Simulation summary

β-Si3N4(0001) with 6.0 OH and 6.0 NH per nm², carrying the product of O-H* + Mo(NtBu)2(NMe2)2 → O-Mo(NtBu)2(NMe2)* + HNMe2, reaction Mo(NtBu)2(NMe2)* + H2 → MoH(NtBu)2* + HNMe2, 1.50 nm² surface unit cell, gas-phase pressure of 10 Pa / transition-state theory on HSE06-D3(BJ)//r²SCAN+rVV10 (remark: not checked against measurements; the adsorbed and transition states count from slightly different forms of the surface; the precursor's own reaction is doubtful; the reference surface relaxed to a lower form; the slab has a lower form) / log10 of the site-normalised net rate (s⁻¹) at 150 °C, parallel reactions not considered: -14.2 / log10 of the site-normalised net rate (s⁻¹) at 250 °C, parallel reactions not considered: -11.0 / log10 of the site-normalised net rate (s⁻¹) at 350 °C, parallel reactions not considered: -8.8 / log10 of the site-normalised net rate (s⁻¹) at 450 °C, parallel reactions not considered: -7.2